Computed values

With r²SCAN, we obtain for swedenborgite (NaBe4SbO7) an ε∞ of 3.12, an ε0 − ε∞ of 6.66, a refraction index of 1.77, an optical birefringence of 0.002, a sub-bandgap reflectance of 0.077 and an optical polarizability of 11.2 Å³ per formula unit. In experiments on it, the refractive index is 1.772 (swedenborgite, single crystal, at 589 nm, in the basal plane). Calculations on Sr2BiVO6 (Cmc21) with r²SCAN yield an ε∞ of 3.64, an ε0 − ε∞ of 7.93, a refraction index of 1.91, an optical birefringence of 0.159, a sub-bandgap reflectance of 0.097 and an optical polarizability of 18.5 Å³ per formula unit. Calculations on As2P (Cm) with r2SCAN and r2SCAN+rVV10 yield an ε∞ of 12.4, an ε0 − ε∞ of 0.18, a refraction index of 3.53, an optical birefringence of 0.625, a sub-bandgap reflectance of 0.311 and an optical polarizability of 13.0 Å³ per formula unit. Calculations on spinel Y2CdSe4 (Fd-3m) with r2SCAN and r2SCAN+rVV10 yield an ε∞ of 6.39, an ε0 − ε∞ of 7.07, a refraction index of 2.53, an optical birefringence of 0.000, a sub-bandgap reflectance of 0.188 and an optical polarizability of 30.5 Å³ per formula unit. Calculations on Ga4GeSb2Se (I-42m) with r2SCAN and r2SCAN+rVV10 yield an ε∞ of 14.4, an ε0 − ε∞ of 2.72, a refraction index of 3.80, an optical birefringence of 0.051, a sub-bandgap reflectance of 0.340 and an optical polarizability of 40.6 Å³ per formula unit. Calculations on CoW3(PO4)6 (R3) with HSE yield an ε∞ of 3.50, a refraction index of 1.87, an optical birefringence of 0.015, a sub-bandgap reflectance of 0.092 and an optical polarizability of 50.5 Å³ per formula unit. With HSE, we obtain for Ba2HfSnO6 (Fm-3m) an ε∞ of 4.03, a refraction index of 2.01, an optical birefringence of 0.000, a sub-bandgap reflectance of 0.112 and an optical polarizability of 17.2 Å³ per formula unit. Calculations on Ag2InGaO4 (P-3m1) with r²SCAN yield an ε∞ of 5.35, an ε0 − ε∞ of 4.69, a refraction index of 2.31, an optical birefringence of 0.082, a sub-bandgap reflectance of 0.157 and an optical polarizability of 15.1 Å³ per formula unit. With HSE, we obtain for RbMnZrF7 (Cmcm) an ε∞ of 2.20, a refraction index of 1.48, an optical birefringence of 0.011, a sub-bandgap reflectance of 0.038 and an optical polarizability of 10.4 Å³ per formula unit. With r²SCAN, we obtain for CaUO4 (R-3m) an ε∞ of 5.63, an ε0 − ε∞ of 12.4, a refraction index of 2.37, an optical birefringence of 0.307, a sub-bandgap reflectance of 0.166 and an optical polarizability of 11.1 Å³ per formula unit. With HSE, we obtain for CdZn3O4 (Pmn21) an ε∞ of 3.98, a refraction index of 1.99, an optical birefringence of 0.017, a sub-bandgap reflectance of 0.110 and an optical polarizability of 12.2 Å³ per formula unit. With HSE, we obtain for MgVO3 (Cmcm) an ε∞ of 2.99, a refraction index of 1.73, an optical birefringence of 0.147, a sub-bandgap reflectance of 0.071 and an optical polarizability of 6.61 Å³ per formula unit. Calculations on Cu2O (Pn-3m) with r²SCAN yield an ε∞ of 8.31, an ε0 − ε∞ of 0.86, a refraction index of 2.88, an optical birefringence of 0.000, a sub-bandgap reflectance of 0.235 and an optical polarizability of 6.48 Å³ per formula unit. As measured, Cu2O (Pn-3m) has an electronic permittivity of 6.2 (298 K) and a refractive index of 2.85 (cuprite, mean visible light, rounded). With HSE, we obtain for SrTb2O4 (Pnma) an ε∞ of 3.75, a refraction index of 1.94, an optical birefringence of 0.048, a sub-bandgap reflectance of 0.102 and an optical polarizability of 11.8 Å³ per formula unit. With r2SCAN+U and HSE06, we obtain for Mn3CrO8 (P63mc) an ε∞ of 7.37, an ε0 − ε∞ of 12.3, a refraction index of 2.72, an optical birefringence of 0.283, a sub-bandgap reflectance of 0.213 and an optical polarizability of 19.7 Å³ per formula unit. With r2SCAN and r2SCAN+rVV10, we obtain for Hf3TiS8 (R-3m) an ε∞ of 8.60, an ε0 − ε∞ of 43.3, a refraction index of 2.93, an optical birefringence of 1.058, a sub-bandgap reflectance of 0.242 and an optical polarizability of 45.6 Å³ per formula unit. Calculations on YSb3O9 (Cmcm) with HSE yield an ε∞ of 3.72, a refraction index of 1.93, an optical birefringence of 0.044, a sub-bandgap reflectance of 0.100 and an optical polarizability of 18.7 Å³ per formula unit. Calculations on Ba2TeSe5 (Cm) with r2SCAN and r2SCAN+rVV10 yield an ε∞ of 13.0, an ε0 − ε∞ of 6.10, a refraction index of 3.60, an optical birefringence of 2.028, a sub-bandgap reflectance of 0.319 and an optical polarizability of 47.0 Å³ per formula unit. With HSE, we obtain for ZnRe2O8 (P-3m1) an ε∞ of 2.92, a refraction index of 1.71, an optical birefringence of 0.049, a sub-bandgap reflectance of 0.068 and an optical polarizability of 15.8 Å³ per formula unit. With r2SCAN+U and HSE06, we obtain for K2NaFeF6 (Fm-3m) (remark: has imaginary modes) an ε∞ of 2.06, a refraction index of 1.44, an optical birefringence of 0.000, a sub-bandgap reflectance of 0.032, an optical polarizability of 8.88 Å³ per formula unit and a highest polar LO phonon frequency of 569 cm-1. With r2SCAN and r2SCAN+rVV10, we obtain for K2PtCl6-type Rb2ZrCl6 an ε∞ of 2.94, an ε0 − ε∞ of 3.75, a refraction index of 1.72, an optical birefringence of 0.000, a sub-bandgap reflectance of 0.069 and an optical polarizability of 23.8 Å³ per formula unit. With HSE, we obtain for MgHgSe2 (P3m1) an ε∞ of 6.35, a refraction index of 2.52, an optical birefringence of 0.088, a sub-bandgap reflectance of 0.186 and an optical polarizability of 16.8 Å³ per formula unit. With r2SCAN+U and HSE06, we obtain for SnVO4 (I41md) an ε∞ of 5.41, an ε0 − ε∞ of 138, a refraction index of 2.33, an optical birefringence of 0.051, a sub-bandgap reflectance of 0.159 and an optical polarizability of 9.35 Å³ per formula unit. Calculations on NaSm3GeS7 (P63) with r²SCAN yield an ε∞ of 6.54, an ε0 − ε∞ of 9.16, a refraction index of 2.56, an optical birefringence of 0.037, a sub-bandgap reflectance of 0.192 and an optical polarizability of 40.2 Å³ per formula unit. Calculations on zircon-type HfSiO4 with HSE yield an ε∞ of 3.54, a refraction index of 1.88, an optical birefringence of 0.053, a sub-bandgap reflectance of 0.094 and an optical polarizability of 7.08 Å³ per formula unit. Measurements on HfSiO4 (phase not stated) find an electronic permittivity of 3.8. Calculations on BaAg2SnSe3S (P1) with HSE yield an ε∞ of 6.44, a refraction index of 2.54, an optical birefringence of 0.249, a sub-bandgap reflectance of 0.189 and an optical polarizability of 33.3 Å³ per formula unit. With r2SCAN and HSE06, we obtain for Ba2AgF8 (Immm) an ε∞ of 2.87, an ε0 − ε∞ of 4.98, a refraction index of 1.69, an optical birefringence of 0.318, a sub-bandgap reflectance of 0.066 and an optical polarizability of 15.5 Å³ per formula unit. Calculations on C2H9Ag2N2S3Sb (Pc) with r2SCAN and r2SCAN+rVV10 yield an ε∞ of 4.79, an ε0 − ε∞ of 3.00, a refraction index of 2.19, an optical birefringence of 0.348, a sub-bandgap reflectance of 0.139 and an optical polarizability of 31.2 Å³ per formula unit. With r²SCAN, we obtain for CaTiN2 (P4/nmm) an ε∞ of 7.39, an ε0 − ε∞ of 21.0, a refraction index of 2.72, an optical birefringence of 0.132, a sub-bandgap reflectance of 0.214 and an optical polarizability of 8.73 Å³ per formula unit. Calculations on Mg2ZnO3 (Cmc21) with HSE yield an ε∞ of 3.01, a refraction index of 1.74, an optical birefringence of 0.020, a sub-bandgap reflectance of 0.072 and an optical polarizability of 6.79 Å³ per formula unit. With r²SCAN, we obtain for Ba3In2(PO4)4 (P21/c) an ε∞ of 2.94, an ε0 − ε∞ of 7.21, a refraction index of 1.72, an optical birefringence of 0.015, a sub-bandgap reflectance of 0.069 and an optical polarizability of 33.2 Å³ per formula unit. Calculations on SrGe2O5 (C2/c) with HSE yield an ε∞ of 3.43, a refraction index of 1.85, an optical birefringence of 0.051, a sub-bandgap reflectance of 0.089 and an optical polarizability of 10.3 Å³ per formula unit.